First-principles data

Q: What does r2SCAN-D4//ωB97X-D3(BJ) give for the electron-induced loss of a singly charged oxygen cation from gas-phase TaO$_{2}$Cl leaving neutral TaOCl and 2 free electrons (remark: not checked against measurements; a ground state's spin is unsure; lacks the spin-orbit correction)?
A: The thermodynamic energy threshold E$_{thr}$ at 0 K is 20.77 eV.

Q: What does PBE0-D3(BJ)//ωB97X-D3(BJ) give for dissociative electron ionisation of an isolated Ir(CO)(N$_{2}$) molecule into Ir(CO)⁺, neutral N$_{2}$ and 2 outgoing electrons (remark: not checked against measurements)?
A: The thermodynamic energy threshold E$_{thr}$ at 0 K is 9.79 eV.

Q: What does B2GP-PLYP-D3(BJ)//ωB97X-D3(BJ) give for the gas-phase dissociative ionization e⁻ + SiH2Ph → SiH2⁺ + Ph + 2 e⁻ (remark: not checked against measurements)?
A: The thermodynamic energy threshold E$_{thr}$ at 0 K is 12.24 eV.

Task: estimate the B2GP-PLYP-D3(BJ)//ωB97X-D3(BJ) result for the gas-phase dissociative electron attachment e⁻ + Ti(C5Me5)(OMe)2 → Ti(OMe)2⁻ + C5Me5 (remark: not checked against measurements; spin-contaminated).
Answer: thermodynamic energy threshold E$_{thr}$ at 0 K 3.64 eV

Task: estimate the B2GP-PLYP-D3(BJ)//ωB97X-D3(BJ) result for the gas-phase dissociative ionization e⁻ + Ru(CO)3(NH3) → Ru(CO)3 + NH3⁺ + 2 e⁻ (remark: not checked against measurements).
Answer: thermodynamic energy threshold E$_{thr}$ at 0 K 11.61 eV

Q: What does PBE0-D3(BJ)//ωB97X-D3(BJ) give for F atom elimination from CHFCl upon gas-phase electron capture to leave the CHCl⁻ anion (remark: not checked against measurements)?
A: The thermodynamic energy threshold E$_{thr}$ at 0 K is 3.71 eV.

Task: estimate the r2SCAN-D4//ωB97X-D3(BJ) result for the gas-phase dissociative ionization e⁻ + ZnCpMe → ZnCp + CH3⁺ + 2 e⁻ (remark: not checked against measurements).
Answer: thermodynamic energy threshold E$_{thr}$ at 0 K 13.01 eV

Q: What does r2SCAN-D4//ωB97X-D3(BJ) give for the gas-phase dissociative electron attachment e⁻ + Sn(O)Me → SnMe + O⁻ (remark: not checked against measurements)?
A: The thermodynamic energy threshold E$_{thr}$ at 0 K is 2.46 eV.

Task: estimate the r2SCAN-D4//ωB97X-D3(BJ) result for the electron-induced loss of a singly charged chlorine cation from gas-phase BCl$_{2}$(OH) leaving neutral BCl(OH) and 2 free electrons (remark: not checked against measurements).
Answer: thermodynamic energy threshold E$_{thr}$ at 0 K 18.04 eV

Task: estimate the PBE0-D3(BJ)//ωB97X-D3(BJ) result for the electron-attachment-induced cleavage of vapor-phase GeCl$_{2}$(NH$_{2}$) into neutral GeCl(NH$_{2}$) and the atomic chlorine anion (remark: not checked against measurements).
Answer: thermodynamic energy threshold E$_{thr}$ at 0 K -1.47 eV

Task: estimate the CCSD(T)//ωB97X-D3(BJ) result for the gas-phase ion-pair dissociation e⁻ + WF$_{3}$Cl$_{3}$ → WF$_{3}$Cl$_{2}$⁺ + Cl⁻ + e⁻ (remark: not checked against measurements; some of this molecule's thresholds have a large triples correction).
Answer: thermodynamic energy threshold E$_{thr}$ at 0 K 7.85 eV

Task: estimate the CCSD(T)//ωB97X-D3(BJ) result for the gas-phase dissociative ionization e⁻ + MoHCl3 → MoHCl2⁺ + Cl + 2 e⁻ (remark: not checked against measurements).
Answer: thermodynamic energy threshold E$_{thr}$ at 0 K 12.60 eV

Q: What does B2GP-PLYP-D3(BJ)//ωB97X-D3(BJ) give for the gas-phase dissociative electron attachment e⁻ + SnCl3(OMe) → SnCl2(OMe)⁻ + Cl (remark: not checked against measurements)?
A: The thermodynamic energy threshold E$_{thr}$ at 0 K is -0.31 eV.

Q: What does PBE0-D3(BJ)//ωB97X-D3(BJ) give for dissociative electron attachment to gas-phase LaF yielding F⁻ and La (remark: not checked against measurements; includes a large, rough spin-orbit shift; an atom's spin-orbit lowering may be too small)?
A: The thermodynamic energy threshold E$_{thr}$ at 0 K is 3.29 eV.

Task: estimate the PBE0-D3(BJ)//ωB97X-D3(BJ) result for Cl atom elimination from TaCl$_{2}$Br$_{2}$ upon gas-phase electron capture to leave the TaClBr$_{2}$⁻ anion (remark: not checked against measurements).
Answer: thermodynamic energy threshold E$_{thr}$ at 0 K 2.86 eV

Task: estimate the CCSD(T)//ωB97X-D3(BJ) result for the gas-phase ion-pair formation e⁻ + RhCp(CO) → RhCp⁻ + CO⁺ + e⁻ (remark: not checked against measurements; some of this molecule's thresholds have a large triples correction; a ground state's spin is unsure).
Answer: thermodynamic energy threshold E$_{thr}$ at 0 K 15.29 eV

Task: estimate the B2GP-PLYP-D3(BJ)//ωB97X-D3(BJ) result for the gas-phase dissociative ionization e⁻ + PH2(NHtBu) → PH2⁺ + NHtBu + 2 e⁻ (remark: not checked against measurements).
Answer: thermodynamic energy threshold E$_{thr}$ at 0 K 12.81 eV

Task: estimate the PBE0-D3(BJ)//ωB97X-D3(BJ) result for the gas-phase ion-pair dissociation e⁻ + BHI2 → BI2⁺ + H⁻ + e⁻ (remark: not checked against measurements).
Answer: thermodynamic energy threshold E$_{thr}$ at 0 K 10.44 eV

Q: What does r2SCAN-D4//ωB97X-D3(BJ) give for the gas-phase dissociative ionization e⁻ + GaHMe2 → GaHMe + CH3⁺ + 2 e⁻ (remark: not checked against measurements)?
A: The thermodynamic energy threshold E$_{thr}$ at 0 K is 13.14 eV.

Task: estimate the B2GP-PLYP-D3(BJ)//ωB97X-D3(BJ) result for the electron-induced fragmentation of gas-phase CrI into I⁺, a neutral chromium atom and 2 outgoing electrons (remark: not checked against measurements; includes a large, rough spin-orbit shift).
Answer: thermodynamic energy threshold E$_{thr}$ at 0 K 12.99 eV

Q: What does PBE0-D3(BJ)//ωB97X-D3(BJ) give for the gas-phase ion-pair dissociation e⁻ + ZrFCl$_{2}$ → ZrFCl⁺ + Cl⁻ + e⁻ (remark: not checked against measurements)?
A: The thermodynamic energy threshold E$_{thr}$ at 0 K is 8.99 eV.

Task: estimate the ωB97M-V//ωB97X-D3(BJ) result for the electron-attachment-induced cleavage of vapor-phase OsOF$_{2}$ into neutral OsF$_{2}$ and the atomic oxygen anion (remark: not checked against measurements).
Answer: thermodynamic energy threshold E$_{thr}$ at 0 K 3.97 eV

Q: What does ωB97M-V//ωB97X-D3(BJ) give for e + VOBr$_{3}$ → O + VBr$_{3}$+ + 2e (dissociative ionization, gas phase) (remark: not checked against measurements; unsure, as CCSD(T) disagrees)?
A: The thermodynamic energy threshold E$_{thr}$ at 0 K is 14.29 eV.

Task: estimate the ωB97M-V//ωB97X-D3(BJ) result for the gas-phase ion-pair formation e⁻ + CF3OCF=CF2 → CF2CFO⁻ + CF3⁺ + e⁻ (parent molecule: perfluoro(methyl vinyl ether)) (remark: not checked against measurements).
Answer: thermodynamic energy threshold E$_{thr}$ at 0 K 9.29 eV